{"compound": "InAlPSb", "space_group": "P2_1/m", "method": "PBEsol", "formation energy per atom [eV/atom]": -0.11}
{"compound": "BiAs3S6", "space_group": "P2_1/m", "method": "r2SCAN+D3(BJ)", "formation energy per atom [eV/atom]": -0.25}
{"compound": "CrNi5Zn4", "space_group": "P4/mmm", "method": "MACE-MPA-0 (machine-learned potential)", "formation energy per atom [eV/atom]": -0.17}
{"compound": "In3GaAl4N6P2", "space_group": "Cm", "method": "PBEsol", "formation energy per atom [eV/atom]": -0.50}
{"compound": "Hf6CN5", "space_group": "Cmmm", "method": "WC", "remark": "doubtful: it includes the strain energy of another functional's geometry", "formation energy per atom [eV/atom]": -1.99}
{"compound": "Y6Bi5Te", "space_group": "C2/m", "method": "PBEsol", "formation energy per atom [eV/atom]": -1.06}
{"compound": "V2WMo2", "space_group": "R-3m", "method": "PBEsol", "formation energy per atom [eV/atom]": -0.12}
{"compound": "YScPd4Sn2", "space_group": "R-3m", "method": "OFR2", "remark": "doubtful: it includes the strain energy of another functional's geometry", "formation energy per atom [eV/atom]": -0.86}
{"compound": "SrZnGa", "space_group": "P63/mmc", "method": "HSE06", "remark": "doubtful: it includes the strain energy of another functional's geometry", "formation energy per atom [eV/atom]": -0.34}
{"compound": "Mg5Pt6In", "space_group": "Immm", "method": "PBEsol", "formation energy per atom [eV/atom]": -0.78}
{"compound": "Sb2Te5", "space_group": "C2/m", "method": "r2SCAN+D3(BJ)", "formation energy per atom [eV/atom]": 0.02}
{"compound": "Co3Pt2Ni4", "space_group": "C2/m", "method": "PBEsol", "formation energy per atom [eV/atom]": -0.04}
{"compound": "La4Co2PdAuC2", "space_group": "I4/mmm", "method": "mBEEF", "formation energy per atom [eV/atom]": -0.49}
{"compound": "Sr6SiGeO2", "space_group": "Pmn2_1", "method": "rMS-RPBEl", "remark": "doubtful: it includes the strain energy of another functional's geometry", "formation energy per atom [eV/atom]": -1.28}
{"compound": "scheelite-type yttrium arsenate", "method": "HSE06", "formation energy per atom [eV/atom]": -2.53}
{"compound": "CaAl2Te4", "space_group": "P4/nbm", "method": "r2SCAN", "formation energy per atom [eV/atom]": -0.93}